First-principles data

gaseous [(MgF2)2]⁺, doublet, cation of: magnesium difluoride dimer by ωB97X-D3(BJ) -> net charge on each Mg atom from Hirshfeld population analysis 0.93 e, Hirshfeld q_min(F) -0.31 e, maximum Hirshfeld partial charge among the F atoms -0.12 e, Hirshfeld spin population on each Mg atom 0.01, lowest Hirshfeld atomic spin density among the F atoms 0.00, highest fluorine atomic spin population (Hirshfeld) 0.49